Ga5InP3Sb3 in P3m1 was studied in DFT-r2SCAN, where its ρ_calc equals 5.024 g/cm^3, its avg. NN distance r_NN equals 2.479 Å, its unit-cell parameter a equals 4.142 Å, its c-axis length equals 20.50 Å and its mean distance between the gallium site and the 4 closest atoms equals 2.528 Å.
WNbCSi in Pmm2 was studied in DFT-r2SCAN, where its ρ_calc equals 9.665 g/cm^3, its avg. NN distance r_NN equals 2.311 Å, its unit-cell parameter a equals 2.854 Å, its lattice constant b equals 2.892 Å, its c-axis length equals 6.596 Å and its mean distance between the niobium site and the 2 closest atoms equals 2.256 Å.
Within DFT-r2SCAN, AuCa2Ni2 in Immm is found to have a ρ_calc of 6.819 g/cm^3, an avg. NN distance r_NN of 2.633 Å, a unit-cell parameter a of 4.345 Å, a lattice constant b of 5.178 Å, a c-axis length of 8.540 Å and a mean distance between the gold site and the 4 closest atoms of 2.587 Å.
Nb2PdPt in P4/mmm was studied in DFT-r2SCAN, where its ρ_calc equals 12.55 g/cm^3, its avg. NN distance r_NN equals 2.806 Å, its unit-cell parameter a equals 3.968 Å, its c-axis length equals 4.097 Å and its mean distance between the palladium site and the 12 closest atoms equals 2.836 Å.
Within DFT-r2SCAN, Ge2LaZn2 in P-3m1 is found to have a ρ_calc of 6.277 g/cm^3, an avg. NN distance r_NN of 2.649 Å, a unit-cell parameter a of 4.249 Å, a c-axis length of 7.021 Å and a mean distance between the zinc site and the 4 closest atoms of 2.547 Å.
Within DFT-r2SCAN, AlTi3W2 in P4/mmm is found to have a ρ_calc of 9.275 g/cm^3, an avg. NN distance r_NN of 2.719 Å, a unit-cell parameter a of 3.229 Å, a c-axis length of 9.242 Å and a mean distance between the titanium site and the 14 closest atoms of 2.937 Å.
Within DFT-r2SCAN, LaCd2HgSi in I4mm is found to have a ρ_calc of 8.415 g/cm^3, an avg. NN distance r_NN of 2.783 Å, a unit-cell parameter a of 4.438 Å, a c-axis length of 11.87 Å and a mean distance between the cadmium site and the 4 closest atoms of 2.800 Å.
BaZnAsH in P3m1 was studied in DFT-r2SCAN, where its ρ_calc equals 5.607 g/cm^3, its avg. NN distance r_NN equals 2.136 Å, its unit-cell parameter a equals 4.334 Å, its c-axis length equals 5.073 Å and its mean distance between the arsenic site and the 3 closest atoms equals 2.546 Å.
K2BrCl in P-6m2 was studied in DFT-r2SCAN, where its ρ_calc equals 1.919 g/cm^3, its avg. NN distance r_NN equals 3.171 Å, its average distance from Cl to its 5 nearest neighbors equals 3.185 Å and its average distance from Br to its 5 nearest neighbors equals 3.185 Å.
Au2Ga in P63/mmc was studied in DFT-PBEsol, where its ρ_calc equals 13.84 g/cm^3, its avg. NN distance r_NN equals 2.585 Å, its unit-cell parameter a equals 3.713 Å, its c-axis length equals 9.316 Å and its mean distance between the gallium site and the 6 closest atoms equals 2.585 Å.
VGaO3 in R-3 was studied in DFT-r2SCAN, where its ρ_calc equals 5.663 g/cm^3, its avg. NN distance r_NN equals 1.929 Å, its unit-cell parameter a equals 5.006 Å, its c-axis length equals 13.67 Å and its mean distance between the gallium site and the 6 closest atoms equals 2.004 Å.
Within DFT-r2SCAN, Y6Ge2Te3Se in C2 is found to have a ρ_calc of 5.773 g/cm^3, an avg. NN distance r_NN of 2.922 Å, a unit-cell parameter a of 7.343 Å, a lattice constant b of 12.91 Å, a c-axis length of 7.335 Å and an angle between the a and c axes of the conventional cell of 109.4 °.
Within DFT-r2SCAN, CCu2 in Fm-3m is found to have a ρ_calc of 7.684 g/cm^3, an avg. NN distance r_NN of 2.137 Å, a unit-cell parameter a of 4.936 Å and a mean distance between the copper site and the 4 closest atoms of 2.137 Å.
GaAlP2 in P-4m2 was studied in DFT-r2SCAN, where its ρ_calc equals 3.233 g/cm^3, its avg. NN distance r_NN equals 2.365 Å, its unit-cell parameter a equals 3.864 Å, its c-axis length equals 5.457 Å and its minimum pair distance r_min around Ga sites equals 2.367 Å.
Within DFT-PBEsol, CaCo2Ge2Y in P-3m1 is found to have a ρ_calc of 5.978 g/cm^3, an avg. NN distance r_NN of 2.565 Å, a unit-cell parameter a of 4.076 Å, a c-axis length of 7.569 Å and a mean distance between the cobalt site and the 3 closest atoms of 2.357 Å.
BaCdBiBr in R-3m was studied in DFT-r2SCAN, where its ρ_calc equals 6.160 g/cm^3, its avg. NN distance r_NN equals 3.120 Å, its unit-cell parameter a equals 5.043 Å, its c-axis length equals 39.55 Å and its mean distance between the cadmium site and the 4 closest atoms equals 3.034 Å.